Simulation summary

## monoclinic ordered Cs₀.₅K₀.₅LiSnS₂ (Cm, No. 8)
r2SCAN+D3(BJ)-ATM results
remark: doubtful: it includes the strain energy of another functional's geometry
energy of mixing from KLiSnS2 and CsLiSnS2 in the C2/m structure: 12.73 meV/atom